Simulation summary

- Ru (0001), bare, reaction CHO2* → H* + CO2 at a full inhibitor layer of HCOOH (bound by HCOOH → CHO2* + ½ H2; 7.6 per nm²), supercell area of 1.57 nm²: optB88-vdW//r2SCAN+rVV10 (remark: r2SCAN+rVV10 missed its lab check on layers' densities and losses) reaction energy before product desorption 1.04 eV, reaction energy with products at infinite separation 0.99 eV, product desorption energy -0.04 eV
- N2H4* → NH2NH* + H* on Mo(110) precovered with 7.1 F/nm², A = 1.12 nm²: optB88-vdW//rev-vdW-DF2 (remark: not checked against measurements; the layer rearranges into a higher form than its reference, and a lower one may exist) reaction energy E_rxn, non-interacting separate adsorbates -0.59 eV